crystal  system  method  remark  intensity-weighted ⟨ν̃_harm⟩ [cm⁻¹]
α-cristobalite SiO2(101) surface with 4.9 single silanol groups per nm²  band of the bend of CH bonded to two C and Ru (mixed with the C-C stretch of CH bonded to two C and Ru; the 3rd highest in wavenumber of 6 such; 2 modes per cell) at the reacting site after the step O-H* + RuCpEt(CO)2 → O-Ru(C5H5)(CO)2* + C2H6, 1.6 nm² supercell  r2SCAN+rVV10  such values missed their lab check in r2SCAN+rVV10; the product may have lower forms  1081